Crystal & Space group & System & Method & Result \\
\hline
LaPdAl$_{5}$ & #123 & - & vdW-DF3-opt1 & elastic constant C33 172.4 GPa; elastic constant C44 46.13 GPa; Poisson's ratio (Hill average) 0.234; longitudinal speed of sound in a polycrystal 5.731 km/s; transverse speed of sound in a polycrystal 3.377 km/s; elastic Debye temperature 414.0 K \\
ZnZrPd$_{2}$ & #194 & constrained to the MgZrPd$_{2}$ lattice & PBEsol & elastic constant C33 224.7 GPa; elastic constant C44 28.21 GPa; Poisson's ratio (Hill average) 0.353; longitudinal speed of sound in a polycrystal 4.451 km/s; transverse speed of sound in a polycrystal 2.123 km/s; elastic Debye temperature 273.7 K \\
zinc tetracyanoborate & P$\bar{3}$m1 & - & rev-vdW-DF2 & elastic constant C33 29.90 GPa; elastic constant C44 5.82 GPa; Poisson's ratio (Hill average) 0.334 \\
TaRh$_{2}$Al$_{5}$ & #139 & - & HSE06 & elastic constant C33 263.4 GPa; elastic constant C44 105.1 GPa; Poisson's ratio (Hill average) 0.239; longitudinal speed of sound in a polycrystal 6.374 km/s; transverse speed of sound in a polycrystal 3.735 km/s; elastic Debye temperature 504.1 K \\
ScCuAl$_{4}$Ge$_{2}$ & #166 & - & PBEsol & elastic constant C33 159.7 GPa; elastic constant C44 60.10 GPa; Poisson's ratio (Hill average) 0.241; longitudinal speed of sound in a polycrystal 6.218 km/s; transverse speed of sound in a polycrystal 3.635 km/s; elastic Debye temperature 461.2 K \\
Al$_{3}$Se$_{2}$ & #166 & - & r2SCAN & elastic constant C33 139.6 GPa; elastic constant C44 30.98 GPa; Poisson's ratio (Hill average) 0.285; longitudinal speed of sound in a polycrystal 5.006 km/s; transverse speed of sound in a polycrystal 2.746 km/s; elastic Debye temperature 336.8 K \\
AgSc$_{2}$CSn & #123 & - & BEEF-vdW & elastic constant C33 147.9 GPa; elastic constant C44 42.59 GPa; Poisson's ratio (Hill average) 0.255; longitudinal speed of sound in a polycrystal 5.225 km/s; transverse speed of sound in a polycrystal 2.995 km/s; elastic Debye temperature 375.0 K \\
HfSnS$_{4}$ & #164 & constrained to the HfTiS$_{4}$ lattice & rVV10 & elastic constant C33 69.44 GPa; elastic constant C44 14.39 GPa; Poisson's ratio (Hill average) 0.283 \\